Simulation summary

Compound	Space group	Functional	Reflection dip wavelength λ_dip [nm]	Reflectance at the dip [%]
La₃Mg₂Pt₃	#193	r2SCAN	440	39
Y₂WC₂	#136	r2SCAN	480	35
CaHgSn	P63/mmc	r2SCAN	420	46
Y₆NiZn₅	#65	r2SCAN	390	43
Y₅GeAs₄	#87	r2SCAN	490	30
Ti₃Ge	#221	r2SCAN	670	46
TiNi3Pt4	I4/mmm	r2SCAN	540	61
SrZnAl₃	#119	r2SCAN	520	54